Computed values

Formula	System	Method	Remark	Result
the reaction Ti(N(CH3)2)* → Ti(CH3NCH2)* + H* on Si-terminated C49-TiSi2(021) (axes a < c < b)	-	harmonic transition-state theory on RPBE//rev-vdW-DF2	the barrier may be too low, as DFT didn't follow the whole path	log10(k1/s⁻¹), forward step, T = 200 °C 1.1; log10(k1/s⁻¹), forward step, T = 300 °C 3.1; log10(k1/s⁻¹), forward step, T = 400 °C 4.5; log10 of the site-normalized backward rate constant in s⁻¹ at unit coverages, 300 °C 6.0
MoOCl₄* dissociation to MoCl₄* + O* on Cl/Mo(110) with 8.0 Cl atoms/nm²	slab area 1.12 × 10⁻¹⁴ cm² per cell	harmonic transition-state theory on RPBE//rev-vdW-DF2	the layer rearranges into a higher form than its reference, and a lower one may exist; an adsorbed state may be short-lived; may be too fast, as any rise to the separated fragments isn't counted; the reactant is unbound in this method, so this means little	log10(k1/s⁻¹), forward step, T = 200 °C 12.7; log10(k1/s⁻¹), forward step, T = 300 °C 12.8; log10(k1/s⁻¹), forward step, T = 400 °C 12.9
dissociation of adsorbed CH₃C(CH₂)NH₂ into CH₂C(CH₂)NH₂* and H* on Si-terminated CoSi₂(111)	-	harmonic transition-state theory on optB88-vdW//rev-vdW-DF2	the same calculation in rev-vdW-DF2 missed its lab check on barriers	log10(k1/s⁻¹), forward step, T = 200 °C 5.3; log10(k1/s⁻¹), forward step, T = 300 °C 6.6; log10(k1/s⁻¹), forward step, T = 400 °C 7.5; log10 of the site-normalized backward rate constant in s⁻¹ at unit coverages, 300 °C 6.5; base-10 logarithm of the reactive sticking coefficient at 300 °C -1.0
the reaction RuO4* → RuO3* + O* on Ru(0001) precovered with 11.8 Si per nm²	1.02 nm² cell	harmonic transition-state theory on optB88-vdW//rev-vdW-DF2	the same calculation in rev-vdW-DF2 missed its lab check on clean surfaces' barriers; it may split as it lands; the layer has a lower arrangement that the search missed; the barrier may be too high, as the path starts above the reactants' lowest state; the saddle has no imaginary mode on a rigid slab; the surface itself rearranges; the layer rearranges into a lower form than its reference; may be too fast, as any rise to the separated fragments isn't counted	log10(k1/s⁻¹), forward step, T = 200 °C 9.6; log10(k1/s⁻¹), forward step, T = 300 °C 10.2; log10(k1/s⁻¹), forward step, T = 400 °C 10.7
reaction CH2C(C)CH2* → CH2C(C)CH* + H* on Al-terminated RuAl(100) precovered with 1.9 tmm per nm²	1.07 nm² cell, tmm: trimethylenemethane	harmonic transition-state theory on r2SCAN+rVV10//rev-vdW-DF2	the same calculation in rev-vdW-DF2 missed its lab check on clean surfaces' barriers	log10(k1/s⁻¹), forward step, T = 200 °C -5.2; log10(k1/s⁻¹), forward step, T = 300 °C -2.0; log10(k1/s⁻¹), forward step, T = 400 °C 0.3; log10 of the site-normalized backward rate constant in s⁻¹ at unit coverages, 300 °C 10.7
dissociation of adsorbed SiCl₂I₂ into SiClI₂* and Cl* on Si-terminated NiSi₂(111)	-	harmonic transition-state theory on optB88-vdW//rev-vdW-DF2	the same calculation in rev-vdW-DF2 missed its lab check on barriers; a lower path, on which other bonds change too, may exist	log10(k1/s⁻¹), forward step, T = 200 °C 5.5; log10(k1/s⁻¹), forward step, T = 300 °C 6.9; log10(k1/s⁻¹), forward step, T = 400 °C 7.9; log10 of the site-normalized backward rate constant in s⁻¹ at unit coverages, 300 °C -3.7; base-10 logarithm of the reactive sticking coefficient at 300 °C -4.4
the reaction Mo((CH3)3CN)2(NH)* → Mo((CH3)3CN)(NH)* + (CH3)3CN* on Mo/N-terminated β-Mo2N(001)	-	harmonic transition-state theory on rev-vdW-DF2	this method missed its lab check on barriers; the program warned about an electronic state	log10(k1/s⁻¹), forward step, T = 200 °C 1.1; log10(k1/s⁻¹), forward step, T = 300 °C 3.1; log10(k1/s⁻¹), forward step, T = 400 °C 4.5; log10 of the site-normalized backward rate constant in s⁻¹ at unit coverages, 300 °C 1.5
surface reaction SiHN(C(CH₃)(NCH(CH₃)₂))(CH(CH₃)₂)(ads) → iPr-AMD(ads) + SiH(ads) on δ-Ni₂Si(100) with Ni termination (lattice parameters b < a < c)	iPr-amd: N,N'-diisopropylacetamidinate	harmonic transition-state theory on r2SCAN+rVV10//rev-vdW-DF2	the same calculation in rev-vdW-DF2 missed its lab check on barriers	log10(k1/s⁻¹), forward step, T = 200 °C 1.2; log10(k1/s⁻¹), forward step, T = 300 °C 3.2; log10(k1/s⁻¹), forward step, T = 400 °C 4.7; log10 of the site-normalized backward rate constant in s⁻¹ at unit coverages, 300 °C 5.0
*CNH₂ → *CNH + *H on the Al/Ni-terminated NiAl(110) facet	-	harmonic transition-state theory on r2SCAN+rVV10//rev-vdW-DF2	the same calculation in rev-vdW-DF2 missed its lab check on barriers	log10(k1/s⁻¹), forward step, T = 200 °C 1.0; log10(k1/s⁻¹), forward step, T = 300 °C 3.0; log10(k1/s⁻¹), forward step, T = 400 °C 4.4; log10 of the site-normalized backward rate constant in s⁻¹ at unit coverages, 300 °C -0.3
elementary step CH₃C(CH₂)NCCH₃* + * → CH₃CNC(CH₂)CH₂* + H* on θ-CuAl₂(001) with Al termination	-	harmonic transition-state theory on r2SCAN+rVV10//rev-vdW-DF2	the same calculation in rev-vdW-DF2 missed its lab check on barriers	log10(k1/s⁻¹), forward step, T = 200 °C -0.2; log10(k1/s⁻¹), forward step, T = 300 °C 2.2; log10(k1/s⁻¹), forward step, T = 400 °C 3.8; log10 of the site-normalized backward rate constant in s⁻¹ at unit coverages, 300 °C 4.3
the reaction C2H5* → CH3* + CH2* on Al-terminated Al3Ta(110)	-	harmonic transition-state theory on RPBE//rev-vdW-DF2	-	log10(k1/s⁻¹), forward step, T = 200 °C -8.6; log10(k1/s⁻¹), forward step, T = 300 °C -4.9; log10(k1/s⁻¹), forward step, T = 400 °C -2.2; log10 of the site-normalized backward rate constant in s⁻¹ at unit coverages, 300 °C -4.0
the reaction H2* → 2 H* on Mo/Si-terminated tetragonal MoSi2(110)	-	harmonic transition-state theory on optB88-vdW//rev-vdW-DF2	the same calculation in rev-vdW-DF2 missed its lab check on barriers	log10(k1/s⁻¹), forward step, T = 200 °C 10.4; log10(k1/s⁻¹), forward step, T = 300 °C 10.8; log10(k1/s⁻¹), forward step, T = 400 °C 11.2; log10 of the site-normalized backward rate constant in s⁻¹ at unit coverages, 300 °C 10.7; base-10 logarithm of the reactive sticking coefficient at 300 °C -0.1
reaction NH₃* + Cl* → NH₂* + HCl* on the Co/Si-terminated CoSi(100) surface	-	harmonic transition-state theory on optB88-vdW//rev-vdW-DF2	the same calculation in rev-vdW-DF2 missed its lab check on barriers	lg(kf/s⁻¹) at 200 °C, site-normalised, unit coverages 1.7; lg(kf/s⁻¹) at 300 °C, site-normalised, unit coverages 3.5; lg(kf/s⁻¹) at 400 °C, site-normalised, unit coverages 4.9; log10 of the site-normalized backward rate constant in s⁻¹ at unit coverages, 300 °C 11.1
*TiI₄ + *H → *TiI₃ + *HI over Si-terminated TiSi(210) (cell axes b < c < a)	-	harmonic transition-state theory on r2SCAN+rVV10//rev-vdW-DF2	the same calculation in rev-vdW-DF2 missed its lab check on barriers; probably too high; no saddle, and the path may rise further	lg(kf/s⁻¹) at 200 °C, site-normalised, unit coverages -6.7; lg(kf/s⁻¹) at 300 °C, site-normalised, unit coverages -3.0; lg(kf/s⁻¹) at 400 °C, site-normalised, unit coverages -0.4; log10 of the site-normalized backward rate constant in s⁻¹ at unit coverages, 300 °C 4.5
the reaction Ru(EtCp)* → Ru* + (EtCp)* on Ru/Si-terminated CsCl-type RuSi(110)	-	harmonic transition-state theory on RPBE//rev-vdW-DF2	-	log10(k1/s⁻¹), forward step, T = 200 °C -14.4; log10(k1/s⁻¹), forward step, T = 300 °C -9.6; log10(k1/s⁻¹), forward step, T = 400 °C -6.3; log10 of the site-normalized backward rate constant in s⁻¹ at unit coverages, 300 °C 9.8
the reaction AlH(CH3)2Br* → Al(CH3)2Br* + H* on Al-terminated γ-TiAl(110)	-	harmonic transition-state theory on RPBE//rev-vdW-DF2	a bond is so stretched that an adsorbate may be little more than its pieces; the saddle has no imaginary mode on a rigid slab	log10(k1/s⁻¹), forward step, T = 200 °C 12.2; log10(k1/s⁻¹), forward step, T = 300 °C 12.2; log10(k1/s⁻¹), forward step, T = 400 °C 12.2